DFT results

MnCo2Ga4 (P4/mmm); DFT-LDA; mean density of states in a window of roughly ±0.4 eV centred on E_F: 0.667 states/eV per atom; spin polarization ratio near the Fermi energy: -24.88 %; maximum local spin moment: 1.453 μ_B; magneto-crystalline anisotropy energy per atom (positive values indicate an easy axis): 0.005 meV/atom; MCA energy density (+ easy axis, − easy plane): 0.058 MJ/m³; m_L (most magnetic element): 0.035 μ_B
Cr2CoB2 (Immm); r²SCAN-L; mean density of states in a window of roughly ±0.4 eV centred on E_F: 0.776 states/eV per atom
Ir3PtCoNi (Pc), 2 + 2 superlattice; GGA-PBEsol; mean density of states in a window of roughly ±0.4 eV centred on E_F: 1.260 states/eV per atom; spin polarization ratio near the Fermi energy: -20.42 %; maximum local spin moment: 1.936 μ_B
Ti6GeSb (C2/m), 2 + 2 superlattice; OFR2; mean density of states in a window of roughly ±0.4 eV centred on E_F: 1.002 states/eV per atom